Simulation summary

Formula	Space group	System	Method	Remark	Result
aluminium phosphide	F-43m, no. 216	perfect 60° dislocation, Burgers vector 1/2⟨110⟩, line along ⟨110⟩, glide plane (111), core structure: shuffle set, with a fivefold column, dipole array with cores 18 Å apart	dielectric-dependent r²SCAN hybrid on r²SCAN geometries	the same calculation in HSE06 missed its lab check	highest occupied level relative to the bulk VBM, over both cores (bulk band gap 2.58 eV) 0.90 eV; LUMO energy above the bulk valence-band edge, both cores considered, with a bulk bandgap of 2.58 eV 1.63 eV
cadmium(II) telluride	F-43m, no. 216	30° Shockley partial, Burgers vector 1/6⟨112⟩, line along ⟨110⟩, glide plane (111), core structure: shuffle set, without the glide set's core column, dipole array with cores 21 Å apart	HSE06 on r²SCAN geometries	this method missed its lab check; the cell has little or no gap, so it may not be converged	highest occupied level relative to the bulk VBM, over both cores (bulk band gap 1.52 eV) 0.92 eV; LUMO energy above the bulk valence-band edge, both cores considered, with a bulk bandgap of 1.52 eV 1.16 eV
GaAs	F-43m	perfect 60° dislocation, Burgers vector 1/2⟨110⟩, line along ⟨110⟩, glide plane (111), core structure: glide set, with a 5/7 ring and a single period, dipole array with cores 20 Å apart	dielectric-dependent r²SCAN hybrid on r²SCAN geometries	the same calculation in HSE06 missed its lab check	highest occupied level relative to the bulk VBM, over both cores (bulk band gap 1.37 eV) 0.17 eV; LUMO energy above the bulk valence-band edge, both cores considered, with a bulk bandgap of 1.37 eV 1.09 eV
aluminium antimonide	F-43m, no. 216	perfect screw dislocation, Burgers vector 1/2⟨110⟩, line along ⟨110⟩, core structure: shuffle set, in the middle of a six-membered ring, dipole array with cores 21 Å apart	dielectric-dependent r²SCAN hybrid on r²SCAN geometries	the same calculation in HSE06 missed its lab check	HOMO position above bulk Ev, bulk bandgap 1.92 eV 0.23 eV; energy of the lowest empty state with respect to the top of the bulk valence band, at a bulk energy gap of 1.92 eV 1.45 eV
carborundum	F-43m, no. 216	90° Shockley partial, Burgers vector 1/6⟨112⟩, line along ⟨110⟩, glide plane (111), core structure: glide set, with the single-period reconstruction, dipole array with cores 15 Å apart	dielectric-dependent r²SCAN hybrid on r²SCAN geometries	the same calculation in HSE06 missed its lab check	highest occupied level relative to the bulk VBM, over both cores (bulk band gap 2.6 eV) 0.56 eV; LUMO energy above the bulk valence-band edge, both cores considered, with a bulk bandgap of 2.6 eV 2.65 eV
InN	P63mc	basal 90° Shockley partial, Burgers vector 1/3⟨1-100⟩, line along ⟨11-20⟩, glide plane (0001), lowest core structure found, dipole array with cores 12 Å apart	HSE06 on r²SCAN geometries	this method missed its lab check; the cell has little or no gap, so it may not be converged; an electronic state is unsure	highest occupied level relative to the bulk VBM, over both cores (bulk band gap 0.68 eV) 1.45 eV; LUMO energy above the bulk valence-band edge, both cores considered, with a bulk bandgap of 0.68 eV 1.68 eV
InP	F-43m	Lomer edge dislocation, Burgers vector 1/2⟨110⟩, line along ⟨110⟩, glide plane (001), core structure: 5/7 ring, dipole array with cores 21 Å apart	DFT-r2SCAN	the same calculation in HSE06 missed its lab check; the crystal between the cell's cores is strongly sheared	highest occupied level relative to the bulk VBM, over both cores (bulk band gap 1.03 eV) 0.37 eV; LUMO energy above the bulk valence-band edge, both cores considered, with a bulk bandgap of 1.03 eV 0.61 eV
zinc telluride	F-43m, no. 216	perfect screw dislocation, Burgers vector 1/2⟨110⟩, line along ⟨110⟩, core structure: shuffle set, in the middle of a six-membered ring, dipole array with cores 21 Å apart	HSE06 on r²SCAN geometries	this method missed its lab check	HOMO position above bulk Ev, bulk bandgap 2.24 eV 0.15 eV; energy of the lowest empty state with respect to the top of the bulk valence band, at a bulk energy gap of 2.24 eV 2.06 eV
boron monoarsenide	F-43m, no. 216	perfect 60° dislocation, Burgers vector 1/2⟨110⟩, line along ⟨110⟩, glide plane (111), core structure: glide set, with a 5/7 ring and a single period, dipole array with cores 17 Å apart	HSE06 on r²SCAN geometries	this method missed its lab check; the cell has little or no gap, so it may not be converged; bands overlap or are partly filled	highest occupied level relative to the bulk VBM, over both cores (bulk band gap 1.84 eV) 0.77 eV; LUMO energy above the bulk valence-band edge, both cores considered, with a bulk bandgap of 1.84 eV 0.77 eV
zinc(II) sulfide	F-43m, no. 216	Lomer edge dislocation, 1/2⟨110⟩(001) slip system, line along ⟨110⟩, most stable core structure found, dipole array with a core–core distance of 19 Å	HSE06 on r²SCAN geometries	this method missed its lab check; the crystal between the cell's cores is strongly sheared	highest occupied level relative to the bulk VBM, over both cores (bulk band gap 3.38 eV) 1.35 eV; LUMO energy above the bulk valence-band edge, both cores considered, with a bulk bandgap of 3.38 eV 2.93 eV
GaN	P63mc	Frank–Shockley partial, Burgers vector 1/6⟨2-203⟩, line along ⟨11-20⟩, fault plane (0001), core structure: 5/7 ring, with every atom fourfold, dipole array with cores 16 Å apart	HSE06 on r²SCAN geometries	this method missed its lab check	highest occupied level relative to the bulk VBM, over both cores (bulk band gap 3.21 eV) 1.89 eV; LUMO energy above the bulk valence-band edge, both cores considered, with a bulk bandgap of 3.21 eV 2.81 eV
germanium	Fd-3m, no. 227	perfect screw dislocation, Burgers vector 1/2⟨110⟩, line along ⟨110⟩, core structure: glide set, reconstructed with a double period, dipole array with cores 20 Å apart	HSE06 on r²SCAN geometries	this method missed its lab check	HOMO position above bulk Ev, bulk bandgap 0.77 eV 0.17 eV; energy of the lowest empty state with respect to the top of the bulk valence band, at a bulk energy gap of 0.77 eV 0.42 eV
carbon	Fd-3m, no. 227	Frank partial of vacancy type, Burgers vector b = 1/3⟨111⟩, dislocation line ∥ ⟨110⟩, stacking fault plane (111), most stable core found, periodic dipole array, core–core distance 11 Å	dielectric-dependent r²SCAN hybrid on r²SCAN geometries	the same calculation in HSE06 missed its lab check	HOMO position above bulk Ev, bulk bandgap 5.59 eV -0.06 eV; energy of the lowest empty state with respect to the top of the bulk valence band, at a bulk energy gap of 5.59 eV 4.51 eV
gallium(III) antimonide	F-43m, no. 216	Frank partial of vacancy type, Burgers vector b = 1/3⟨111⟩, dislocation line ∥ ⟨110⟩, stacking fault plane (111), most stable core found, periodic dipole array, core–core distance 18 Å	DFT-r2SCAN	the same calculation in HSE06 missed its lab check	highest occupied level relative to the bulk VBM, over both cores (bulk band gap 0.42 eV) 0.04 eV; LUMO energy above the bulk valence-band edge, both cores considered, with a bulk bandgap of 0.42 eV 0.36 eV
indium(III) arsenide	F-43m, no. 216	Lomer edge dislocation, Burgers vector 1/2⟨110⟩, line along ⟨110⟩, glide plane (001), core structure: 5/7 ring, dipole array with cores 21 Å apart	LAK on r²SCAN geometries	the same calculation in HSE06 missed its lab check; the cell has little or no gap, so it may not be converged; the crystal between the cell's cores is strongly sheared; bands overlap or are partly filled	highest occupied level relative to the bulk VBM, over both cores (bulk band gap 0.26 eV) 0.29 eV; LUMO energy above the bulk valence-band edge, both cores considered, with a bulk bandgap of 0.26 eV 0.29 eV
aluminium nitride	P63mc, no. 186	threading edge (a-type) dislocation, Burgers vector 1/3⟨11-20⟩, line along [0001], glide plane (1-100), core structure: 5/7 ring, dipole array with cores 18 Å apart	HSE06 on r²SCAN geometries	this method missed its lab check	HOMO position above bulk Ev, bulk bandgap 5.59 eV 2.86 eV; energy of the lowest empty state with respect to the top of the bulk valence band, at a bulk energy gap of 5.59 eV 5.31 eV
aluminium arsenide	F-43m, no. 216	90° Shockley partial, Burgers vector 1/6⟨112⟩, line along ⟨110⟩, glide plane (111), core structure: glide set, with the single-period reconstruction, dipole array with cores 20 Å apart	HSE06 on r²SCAN geometries	this method missed its lab check; the cell has little or no gap, so it may not be converged; bands overlap or are partly filled	highest occupied level relative to the bulk VBM, over both cores (bulk band gap 2.09 eV) 0.94 eV; LUMO energy above the bulk valence-band edge, both cores considered, with a bulk bandgap of 2.09 eV 0.98 eV
boron monophosphide	F-43m, no. 216	perfect screw dislocation, b = 1/2⟨110⟩, line direction ⟨110⟩, lowest-energy core found, periodic dislocation dipole, core separation 16 Å	dielectric-dependent r²SCAN hybrid on r²SCAN geometries	the same calculation in HSE06 missed its lab check	HOMO position above bulk Ev, bulk bandgap 2.0 eV 0.15 eV; energy of the lowest empty state with respect to the top of the bulk valence band, at a bulk energy gap of 2.0 eV 1.78 eV
gallium(III) phosphide	F-43m, no. 216	Frank partial of vacancy type, Burgers vector b = 1/3⟨111⟩, dislocation line ∥ ⟨110⟩, stacking fault plane (111), most stable core found, periodic dipole array, core–core distance 17 Å	DFT-r2SCAN	the same calculation in HSE06 missed its lab check	highest occupied level relative to the bulk VBM, over both cores (bulk band gap 1.85 eV) 0.23 eV; LUMO energy above the bulk valence-band edge, both cores considered, with a bulk bandgap of 1.85 eV 1.30 eV